Simulation summary

| Compound | Case | Method | Remark | Result |
|---|---|---|---|---|
| monoclinic hafnium oxide | Mo dopant on a Hf site, spin-polarized, total moment 2 μB at charge state -2 and 1 μB at charge state -3 | HSE06 | one charge is never the lowest (negative U) | (-2/-3) level relative to the valence band maximum 5.63 eV; (-2/-3) level's depth below the conduction band minimum 0.08 eV |
| 3C-silicon carbide | As interstitial | HSE06 | a lower state may be missing; the guest may have taken a host atom's site; this method missed its lab check | (+2/+1) level relative to the valence band maximum 1.17 eV; (+2/+1) level's depth below the conduction band minimum 1.05 eV |